Computed values

compound & symmetry & system & theory & remark & result \\
\hline
CuAu-I Ga$_{0.5}$Al$_{0.5}$As & - & point defect Nb$_\text{Al}$, chemically ordered alloy & r2SCAN with HSE06 band edges & - & lowest stable charge 0.00 e \\
the gas-phase dissociation FeI2(CO)2 → FeI(CO)2 + I & - & - & CCSD(T)//ωB97X-D3(BJ) & not checked against measurements; a ground state's spin is unsure & bond dissociation energy at 0 K 2.14 eV \\
amorphous ternary oxide containing indium and gallium in a mole ratio of 1 to 1 & - & Ga atom (neighbours O at 1.85, 1.86, 1.94 and 2.05 Å; H at 1.80 Å; nearest metal Ga at 2.91 Å; 1.6 Å from the defect) at an O vacancy holding one H (charge +1; as H on metal; the missing O was bonded to 1 In and 2 Ga; nearest metals Ga at 1.6 Å, In at 2.1 Å, Ga at 2.1 Å, In at 3.5 Å and Ga at 3.7 Å) & LAK ΔSCF on r2SCAN geometries & not checked against measurements; a learned potential made the glass; without the cell's charged background, about 0.2 eV higher per unit of positive charge & core-level Ga 2p binding-energy shift (relative to its element's mean in the defect-free film) 0.43 eV \\
non-crystalline SiO$_2$ carrying 4.1 Si-CH$_3$ terminations per nm² of surface & - & O atom (in a molecule with no bond to the surface; bonded to C and Si; one of 3 alike) of intact adsorbed (3-aminopropyl)triethoxysilane, surface concentration Γ = 0.69 nm⁻² & HSE06 ΔSCF on r2SCAN+rVV10 geometries & not checked against measurements; one small patch, and a learned potential made the glass & core-level O 1s binding-energy shift (relative to O bonded to C and Si in gaseous APTES) -0.37 eV \\
hydroxylated m-HfO$_2$($\bar{1}$11) with 2.3 terminal and 2.3 bridging OH groups per nm² & - & band of the Hf-O stretch of OH bonded to Ga and Hf (mixed with the Ga-O stretch of OH bonded to Ga and Hf; one mode per cell) at the reacting site after the step O-H* + GaEt3 → O-GaEt2* + C2H6, supercell cross-section 1.3 nm² & DFT (PBEsol) & the product may have lower forms & mean length of the stretching bonds 2.124 Å \\
rhombohedral LaAlO$_3$ & - & N$_\text{O}$–Hf$_\text{Al}$ center, most stable configuration of each charge state & DFT (r2SCAN) & rough, as the host's stress is far from linear; not checked against measurements & lowest principal value of the elastic dipole (positive if it expands the crystal) (charge 0) 19.4 eV; middle principal value of the elastic dipole (positive if it expands the crystal) (charge 0) 20.0 eV; highest principal value of the elastic dipole (positive if it expands the crystal) (charge 0) 27.5 eV \\
monoclinic Ga$_2$O$_3$ & - & Li$_\text{i}$–C$_\text{O}$ center, q = +1, 3-fold coordinated O site, host O–Ga bond lengths 1.84–1.94 Å & DFT (r2SCAN) & such values missed their lab check, which had only other elements & initial-state Ga 2p binding-energy shift from the perfect crystal (mean over 2 atoms 1.6 Å from the defect's centre) 0.29 eV; initial-state Ga 2p binding-energy shift from the perfect crystal (mean over 2 atoms 3.0 Å from the defect's centre) 0.63 eV; initial-state Ga 2p binding-energy shift from the perfect crystal (one atom 3.2 Å from the defect's centre) 0.03 eV; initial-state Ga 2p binding-energy shift from the perfect crystal (one atom 4.0 Å from the defect's centre) 0.67 eV; initial-state Ga 2p binding-energy shift from the perfect crystal (one atom 4.1 Å from the defect's centre, the lower in value of 2 sorts there) 0.48 eV; initial-state Ga 2p binding-energy shift from the perfect crystal (one atom 4.1 Å from the defect's centre, the higher in value of 2 sorts there) 0.70 eV \\
reaction SiCl$_4$* → SiCl$_3$* + Cl* on Si-terminated NiSi$_2$(111) precovered with 5.2 Cl per nm² & - & cell cross-section 1.15 nm^2 & harmonic transition-state theory on rev-vdW-DF2 & this method missed its lab check on clean surfaces' barriers & log10 of the forward rate constant in s⁻¹ (200 °C) -1.0; log10 of the forward rate constant in s⁻¹ (300 °C) 1.4; log10 of the forward rate constant in s⁻¹ (400 °C) 3.1; log10 of the backward rate constant in s⁻¹ (300 °C, per site at unit coverages) -0.2; log10 of the reaction probability per collision from the gas (300 °C, if the layer doesn't block it) -9.9 \\
oxygen vacancy (V_O) in amorphous indium gallium zinc oxide with In:Ga:Zn = 2:1:1 & - & sample #7, 171 atoms & HISS + transition-state theory with r2SCAN prefactors & a learned potential made the glass; not checked against measurements; corrected for the glass's own relaxation & log10 of the defect's diffusivity in cm²/s (charge +2, at 100 °C) -21.4; log10 of the defect's diffusivity in cm²/s (charge +2, at 200 °C) -17.0; log10 of the defect's diffusivity in cm²/s (charge +2, at 300 °C) -14.1; log10 of the defect's diffusivity in cm²/s (charge +2, at 400 °C) -12.2 \\
Si_3≡C• defect near the interface of SiO$_2$ on the polar faces of 4H-SiC & - & 0.8 Å into the 4H-SiC from interface 2, the C face, (000-1), of 4H-SiC against SiO2, total charge 0, reaction: C• + H2S → C-SH + H & RPBE & one path at one site in one model; the bonds that change differ from those named; the end is hardly a minimum; not checked against measurements & energy of the final state relative to the neutral dangling bond alone and H2S in the gas 3.51 eV \\
Ga vacancy near the interface of SiO$_2$ on polar Al$_{0.25}$Ga$_{0.75}$N & - & Al$_{0.25}$Ga$_{0.75}$N side of interface 2, the N-face (000$\bar{1}$) of Al$_{0.25}$Ga$_{0.75}$N facing SiO$_2$, 3.9 Å in, 4 N neighbours & hybrid DFT (HSE06) & one site in one model; the defect moves or rebonds away from this site; this method missed its lab check & transition level above valence band of Al0.25Ga0.75N (+2/0) 1.45 eV; transition level below conduction band of Al0.25Ga0.75N (+2/0) 2.27 eV; transition level above valence band of amorphous SiO2 (+2/0) 2.38 eV; transition level below conduction band of amorphous SiO2 (+2/0) 5.09 eV \\
4H-SiC & P63mc & Al on Si's site next to Si on C's site, 4H polytype, charge 0, spin 1/2, on the quasi-cubic site of C and the quasi-cubic site of Si, about C3v symmetry, nucleus: C with 4 Si at 1.87 to 1.90 Å, 3.2 Å from the atom with the most spin, mean of 3 alike & r2SCAN on HSE06 geometries & in a test radical the isotropic part was over 25% off the all-electron value & isotropic ¹³C hyperfine coupling a 13.9 MHz; axial ¹³C hyperfine coupling b (A∥ = a + 2b) 3.38 MHz \\
a single Mn adatom on Cu(100) under 3% of biaxial compression & - & - & r2SCAN+rVV10 & not checked against measurements & hopping diffusion barrier in the easiest direction 0.386 eV \\
migration of atomic hydrogen out toward the stepped (10$\bar{1}$5) face of ruthenium & - & surface coverage of 9.9 H atoms per nm², 10 per supercell, most weakly adsorbed atom going from its most favorable site no deeper than 2.15 Å to its most favorable surface site, the rest left on the surface & BEEF-vdW on rescaled rev-vdW-DF2 geometries & not checked against measurements & overall barrier (without zero-point energy) 0.34 eV \\
Si$_3$N$_4$/Si(001) & - & interstitial H (charge 0; spin moment 1 μB; 0.3 Å into the Si from the interface; nearest its centre are H at 0.0 Å, N at 1.0 Å and Si at 2.3 Å) in a stack & PBEsol on HSE06 geometries & atoms' shifts narrowly missed their lab check; one small model of the interface; the H stays a proton, with its electrons on the stack's own atoms & initial-state Si 2p binding-energy shift caused by the defect (one atom 2.9 Å from the defect's centre) 0.15 eV; initial-state Si 2p binding-energy shift caused by the defect (one atom 3.0 Å from the defect's centre, the 3rd highest in value of 3 sorts there) -0.61 eV; initial-state Si 2p binding-energy shift caused by the defect (one atom 3.0 Å from the defect's centre, the 2nd highest in value of 3 sorts there) 0.00 eV; initial-state Si 2p binding-energy shift caused by the defect (one atom 3.0 Å from the defect's centre, the highest in value of 3 sorts there) 0.08 eV; initial-state N 1s binding-energy shift caused by the defect (one atom 3.1 Å from the defect's centre) -0.07 eV; initial-state Si 2p binding-energy shift caused by the defect (one atom 3.2 Å from the defect's centre) 0.01 eV \\
Mo(EtBz)2 → O$_3$ → H$_2$ thermal ALD of Mo on Mo(321) & - & doses: 10 Pa for 2 s then 100 Pa for 10 s then 100 Pa for 10 s, with 5 s purges, PhEt: ethylbenzene & a mean-field microkinetic model on RPBE//rev-vdW-DF2 (worse than guessing on published processes) & this model missed its lab check; every site acts as a step edge in the model; the precursor already loosens a ligand as it lands; the model has no sink for the precursor's carbon, so any that stays limits growth; saturation is unsure, as dense layers rebuild the surface; no growth of Mo, with solid Mo4O11 favoured; that may be false, as this functional puts deposition too far uphill; the lack of growth may be false, as a ligand can't leave in the model & net Mo growth per cycle (100 °C) 0.00 atoms/nm²; net Mo growth per cycle (200 °C) 0.00 atoms/nm² \\